Simulation summary

harmonic transition-state theory on optB88-vdW//rev-vdW-DF2 predicts that the elementary step CO2* → CO* + O* on CO-precovered Ir(111) (7.8 CO/nm²) (1.03 nm² cell) (remark: the same calculation in rev-vdW-DF2 missed its lab check on clean surfaces' barriers; the layer rearranges into a higher form than its reference, and a lower one may exist) has a base-10 logarithm of the forward reaction rate constant in s⁻¹ at 200 °C of 0.4, a base-10 logarithm of the forward reaction rate constant in s⁻¹ at 300 °C of 2.3, a base-10 logarithm of the forward reaction rate constant in s⁻¹ at 400 °C of 3.6, a log₁₀(k_−1/s⁻¹), reverse step, per site with θ = 1 for each reacting adsorbate, T = 300 °C of 4.1 and a log10(sr) at 300 °C, with sr the reactive sticking coefficient without blocking by the layer of -10.2.
harmonic transition-state theory on RPBE//rev-vdW-DF2 predicts that the reaction Al(iPr-amd)I* → Al(iPr-amd)* + I* on Al/Cu-terminated η2-CuAl(001) (axes b < c < a) (iPr-amd: N,N'-diisopropylacetamidinate) has a base-10 logarithm of the forward reaction rate constant in s⁻¹ at 200 °C of 7.4, a base-10 logarithm of the forward reaction rate constant in s⁻¹ at 300 °C of 8.4, a base-10 logarithm of the forward reaction rate constant in s⁻¹ at 400 °C of 9.0 and a log₁₀(k_−1/s⁻¹), reverse step, per site with θ = 1 for each reacting adsorbate, T = 300 °C of 6.5.
harmonic transition-state theory on optB88-vdW//rev-vdW-DF2 gives the reaction SiFI* → SiI* + F* on Si-terminated Mo5Si3(110) (remark: the same calculation in rev-vdW-DF2 missed its lab check on barriers) a base-10 logarithm of the forward reaction rate constant in s⁻¹ at 200 °C of 3.6, a base-10 logarithm of the forward reaction rate constant in s⁻¹ at 300 °C of 5.1, a base-10 logarithm of the forward reaction rate constant in s⁻¹ at 400 °C of 6.2 and a log₁₀(k_−1/s⁻¹), reverse step, per site with θ = 1 for each reacting adsorbate, T = 300 °C of 8.2.
harmonic transition-state theory on r²SCAN+rVV10//rev-vdW-DF2 gives the reaction AlI3* → AlI2* + I* on Al-terminated γ-TiAl(110) precovered with 8.8 CH3 per nm² (1.37 nm² cell) (remark: the same calculation in rev-vdW-DF2 missed its lab check on clean surfaces' barriers; the surface itself rearranges; an adsorbed state may be short-lived; it may split as it lands; the layer has a lower arrangement that the search missed; the barrier may be too high, as the path starts above the reactants' lowest state; the saddle has no imaginary mode on a rigid slab; the search may have missed a lower arrangement of the layer; may include a further rebuilding of the surface; the layer is metastable; the slab's lower magnetic state isn't used; may be too fast, as any rise to the separated fragments isn't counted) a base-10 logarithm of the forward reaction rate constant in s⁻¹ at 200 °C of 5.9, a base-10 logarithm of the forward reaction rate constant in s⁻¹ at 300 °C of 6.9 and a base-10 logarithm of the forward reaction rate constant in s⁻¹ at 400 °C of 7.7.
harmonic transition-state theory on rev-vdW-DF2 predicts that AlH(CH3)2* → AlH(CH3)* + CH3* on the (110) face of IrAl, Al/Ir-terminated, with 7.8 Cl nm⁻² preadsorbed (1.02 nm² cell) (remark: this method missed its lab check on clean surfaces' barriers; an adsorbed state may be short-lived; it may split as it lands; the saddle has no imaginary mode on a rigid slab; the surface itself rearranges; the layer rearranges into a higher form than its reference, and a lower one may exist; the barrier may be too low, as DFT didn't follow the whole path) has a base-10 logarithm of the forward reaction rate constant in s⁻¹ at 200 °C of 4.8, a base-10 logarithm of the forward reaction rate constant in s⁻¹ at 300 °C of 6.0 and a base-10 logarithm of the forward reaction rate constant in s⁻¹ at 400 °C of 6.9.
harmonic transition-state theory on r²SCAN+rVV10//rev-vdW-DF2 predicts that the reaction Si3H8* → SiH3SiH2* + SiH3* on Si-terminated CoSi2(111) precovered with 9.0 Cl per nm² (1.12 nm² cell) (remark: the same calculation in rev-vdW-DF2 missed its lab check on clean surfaces' barriers; the surface itself rearranges; may include a further rebuilding of the surface; only an estimate, as no saddle converged) has a base-10 logarithm of the forward reaction rate constant in s⁻¹ at 200 °C of -15.9, a base-10 logarithm of the forward reaction rate constant in s⁻¹ at 300 °C of -10.7, a base-10 logarithm of the forward reaction rate constant in s⁻¹ at 400 °C of -7.1 and a log10(sr) at 300 °C, with sr the reactive sticking coefficient without blocking by the layer of -24.1.
harmonic transition-state theory on rev-vdW-DF2 predicts that Rh(CH2CHCH2)(CO)* → Rh(CO)* + CH2CHCH2* on AlCl-precovered (4.9 nm⁻²) Al/Rh-terminated RhAl(110) (1.01 nm² cell) (remark: this method missed its lab check on clean surfaces' barriers; an adsorbed state may be short-lived) has a base-10 logarithm of the forward reaction rate constant in s⁻¹ at 200 °C of 7.6, a base-10 logarithm of the forward reaction rate constant in s⁻¹ at 300 °C of 8.6 and a base-10 logarithm of the forward reaction rate constant in s⁻¹ at 400 °C of 9.3.
harmonic transition-state theory on optB88-vdW//rev-vdW-DF2 gives the reaction Ni(Cp)* + H* → Ni* + CpH* on Al-terminated NiAl(100) (remark: the same calculation in rev-vdW-DF2 missed its lab check on barriers; the saddle is only one stage's, and another may be higher; DFT didn't follow the whole path) a log10 of the site-normalized forward rate constant in s⁻¹ at unit coverages, 200 °C of -3.1, a log10 of the site-normalized forward rate constant in s⁻¹ at unit coverages, 300 °C of -0.8, a log10 of the site-normalized forward rate constant in s⁻¹ at unit coverages, 400 °C of 0.9 and a log₁₀(k_−1/s⁻¹), reverse step, per site with θ = 1 for each reacting adsorbate, T = 300 °C of 1.2.